Simulation summary

Within r2SCAN+rVV10, C9H5ClFNO2S in P21/c is found to have an EFG V_zz (N) of -9.79 ×10²¹ V/m², a quadrupole asymmetry parameter for nitrogen of 0.32, a size of the N NMR quadrupolar coupling C_Q of 4.84 MHz, a highest pure quadrupole resonance frequency of nitrogen of 4.01 MHz, an EFG V_zz (S) of 6.88 ×10²¹ V/m² and a quadrupole asymmetry parameter for sulfur of 0.04.
Within r2SCAN, Mo2SbS2 in P21/m is found to have an EFG V_zz (Sb) of 33.9 ×10²¹ V/m², a quadrupole asymmetry parameter for antimony of 0.32, a size of the Sb NMR quadrupolar coupling C_Q of 445 MHz and a highest pure quadrupole resonance frequency of antimony of 131 MHz.
SnGe7 in P-43m was studied in r2SCAN, where its EFG V_zz (Sn) equals 0.00 ×10²¹ V/m².
Within r2SCAN, V4Al5 in I4/mmm is found to have an EFG V_zz (V) of 1.63 ×10²¹ V/m², a quadrupole asymmetry parameter for vanadium of 0.54, a size of the V NMR quadrupolar coupling C_Q of 2.05 MHz and a highest pure quadrupole resonance frequency of vanadium of 0.425 MHz.